First-principles data

Task: estimate the LAK on r²SCAN geometries result for the 6 Ga atoms in amorphous indium gallium zinc oxide with an atomic ratio of In:Ga:Zn = 5:1:6 (quenched sample no. 4, free of defects) (remark: such values missed their lab check; a learned potential made the glass).
Answer: mean size of the quadrupole coupling C_Q of ⁷¹Ga (over all) 16.0 MHz and mean size of the quadrupole coupling C_Q of ⁷¹Ga (over the 5 bonded to 4 O) 17.1 MHz

Task: estimate the HSE06 on r²SCAN geometries result for an In atom (bonded to 4 O; to 5 O without the defect; 2.64 Å from the defect) at an O vacancy (charge +2; the missing O was bonded to 2 In and 1 Zn; nearest metals In at 2.3 Å, In at 2.6 Å, Zn at 2.8 Å, Ga at 2.9 Å and Ga at 3.4 Å) in amorphous indium gallium zinc oxide with an atomic ratio of In:Ga:Zn = 3:2:1 (remark: such values missed their lab check, which had only other elements; a learned potential made the glass).
Answer: quadrupole coupling C_Q of ¹¹⁵In 210 MHz

Task: estimate the DFT (PBEsol) result for barium-doped Hf0.5Zr0.5O2 in the polar Pca2_1 phase, Ba on 3.12% of cation sites with compensating V_O on 1.56% of O sites ((111) film, +1% epitaxial strain, one Zr16Hf15BaO63 SQS supercell) (remark: not checked against measurements).
Answer: mean static permittivity (at fixed strain) 25.7, static permittivity normal to the film (at fixed strain) 24.8, mean optical permittivity 5.30, static permittivity along the long axis a (at fixed strain) 22.5, static permittivity along b (at fixed strain) 27.6 and static permittivity along the polar axis c (at fixed strain) 26.9

Task: estimate the ωB97X-D3(BJ) result for the reaction ReF6(g) + SiH4(g) → Re(SiH3)F5(g) + HF(g).
Answer: Re-F distance (reacting bond in the first reactant) 1.82 Å, Re-F Mayer bond order (reacting bond in the first reactant) 1.07, Hirshfeld charge on the Re in the first reactant 0.92 e, H-Si distance (reacting bond in the second reactant) 1.48 Å and H-Si Mayer bond order (reacting bond in the second reactant) 0.96

Task: estimate the r²SCAN ΔSCF on r²SCAN+rVV10 geometries result for a C atom (in C6H15NSi; bonded to 3 H and C; one of 4 alike) of reacted SiH3(NiPr2) (split into C6H15NSi (on Co) and 2 × H (on Co)) on bare Co(0001) slab (adsorbate coverage of 1.19 per nm²) (remark: not checked against measurements; other products may be lower; the hole is probably overscreened in this small cell; a charge-transfer final state, so the main line may lie higher).
Answer: core-level C 1s binding-energy shift (relative to C bonded to 3 H and C in gaseous SiH3(NiPr2), after adding the adsorbate-free surface's work function) 0.01 eV and final-state (screening) part of the C 1s shift (relative to C bonded to 3 H and C in gaseous SiH3(NiPr2), after adding the adsorbate-free surface's work function) -1.16 eV

Q: What does r²SCAN-D4//ωB97X-D3(BJ) give for the Al(CH3CH)(C2H5)2 + H2O abstraction channel of the gas-phase Al(C2H5)3 + OH reaction?
A: The reaction enthalpy at 298 K is -111.7 kJ/mol.

Task: estimate the RPBE ΔSCF on r²SCAN+rVV10 geometries result for a B atom (bonded to 3 Cl, and to Ru of the surface) of intact adsorbed BCl3 on O(2×2)/Ru(0001) surface with hcp-site O at 1/4 ML coverage (adsorbate coverage of 0.99 per nm²) (remark: its lab check passed, but had no case like this; at best metastable, as a reacted form is lower).
Answer: core-level B 1s binding energy (from the Fermi level, calibrated to one measured line) 191.22 eV

Task: estimate the r²SCAN + T-matrix and Boltzmann transport result for a Cr_Al center in wurtzite aluminium nitride (space group #186) (isotropic average, defect density 1e20 cm-3, +1 charge state, 2 unpaired spins, electron-phonon scattering not included) (remark: this method missed its lab check on dopants that give free carriers; leaves out scattering by the defect's spin or reorientation).
Answer: lattice thermal conductivity at 300 K (with only the defect's mass change) 242 W/(m K)

Task: estimate the optB88-vdW//rev-vdW-DF2 result for the reaction CH3C(CH)CH* → CH3C(C)CH* + H* on N-terminated ε-TaN(10-11) (remark: not checked against measurements).
Answer: reaction energy (each species adsorbed separately) -0.10 eV

Task: estimate the transition-state theory on RPBE//r²SCAN+rVV10 result for the ligand transfer F* + SiCl4 → Cl* + SiFCl3, which hands Cl to the added Al atom (originally bonded to 5 F) on α-AlF3(01-12) with a single AlF3 ad-unit (cell area 1.92 nm²) (remark: r2SCAN+rVV10 missed its lab check on barriers; a higher saddle may lie on the way; the barrier may be largely the molecule's release from another site; the products lie above the transition state).
Answer: log10 of the rate of crossing the barrier in s⁻¹ (from the gas at 1 Torr, per free site, 150 °C) -20.5, log10 of the rate of crossing the barrier in s⁻¹ (from the gas at 1 Torr, per free site, 250 °C) -16.3 and log10 of the rate of crossing the barrier in s⁻¹ (from the gas at 1 Torr, per free site, 350 °C) -13.4

Q: What does harmonic transition-state theory on optB88-vdW//rev-vdW-DF2 give for splitting of chemisorbed AlFI3 into adsorbed AlI3 and a fluorine adatom on Al-terminated Al3Ti(110) (remark: the same calculation in rev-vdW-DF2 missed its lab check on barriers; the path may rise further; only an estimate, as no saddle converged; further bonds break past the saddle)?
A: The log10 of the forward rate constant in s⁻¹ (200 °C) is 3.1, the log10 of the forward rate constant in s⁻¹ (300 °C) is 4.7, the log10 of the forward rate constant in s⁻¹ (400 °C) is 5.9 and the log10 of the backward rate constant in s⁻¹ (300 °C, per site at unit coverages) is 1.4.

Task: estimate the RPBE-D3//r²SCAN+rVV10 result for AlMe3 adsorbed on bare β-Ga2O3(010) (adsorbed as the whole molecule, 0.73 per square nanometre) (remark: not checked against measurements; partly dissociated, with a bond stretched by over 18%; counts from the monomer, though the vapour can be largely dimers; the surface is metastable, as it has a lower form; at best metastable, as a reacted form is lower in r2SCAN+rVV10).
Answer: adsorption energy (negative if bound) -2.09 eV

Q: What does HSE06 + one-dimensional multiphonon theory give for a H_i center in o-hafnium(IV) oxide (space group #29) (total magnetic moment 1 μB for q = 0 and 0 μB for q = -1, metastable configuration at q = 0) (remark: one charge is never the lowest (negative U); from an extrapolated curve; such values missed their lab check badly, and real capture can be far faster)?
A: The direct multiphonon capture cross-section at 300 K (electron capture at charge 0) is 3.1e-16 cm², the direct multiphonon capture cross-section at 150 K (electron capture at charge 0) is 1.2e-16 cm², the direct multiphonon capture cross-section at 450 K (electron capture at charge 0) is 4.8e-16 cm², the direct multiphonon capture coefficient at 300 K (electron capture at charge 0) is 2.7e-09 cm³/s and the activation energy of the capture cross-section near 300 K (electron capture at charge 0) is 0.03 eV.

Task: estimate the harmonic transition-state theory on RPBE//rev-vdW-DF2 result for the reaction CH2C(O)CCHCHC* → CHC(O)CCHCHC* + H* on Rh(211).
Answer: log10 of the forward rate constant in s⁻¹ (200 °C) 4.4, log10 of the forward rate constant in s⁻¹ (300 °C) 5.9, log10 of the forward rate constant in s⁻¹ (400 °C) 7.0 and log10 of the backward rate constant in s⁻¹ (300 °C, per site at unit coverages) 6.2

Q: What does hybrid DFT (HSE06) give for Mo_Se–V_Se complex with both defects in the same Se plane of free-standing monolayer 2H-MoSe2 (remark: such sites, shapes and spins missed their lab check)?
A: The net spin moment (charge +1) is 1 μB.

Task: estimate the HSE06 on r²SCAN+rVV10 geometries result for antipolar Pbca-Hf0.5Zr0.5O2 with 6.25% of the host cations replaced by gallium and 1.56% of the oxygen sites left vacant to compensate (Hf15Zr15Ga2O63 SQS supercell, one configuration, matched to the polar phase's (001) plane at 0% biaxial strain, own lowest-energy orientation) (remark: not checked against measurements).
Answer: highest filled level relative to the polar Pca21 film's (aligned at the anions) 0.00 eV and lowest empty level relative to the polar Pca21 film's (aligned at the anions) 0.08 eV